Computed values

[RPBE//r2SCAN+rVV10] initially bare Si0.5Ge0.5(100), with buckled dimers (p(2×2)), after adsorbing 6.5 HCl per nm², removal of one surface atom as GeCl4(g), periodic surface cell, 1.23 nm² in area (remark: not checked against measurements; a rebuilt layer, which a real surface needn't reach; an upper bound; one random arrangement of the alloy): lowest-energy removal cost among the sites examined, any ligands taken off the surface = 3.19 eV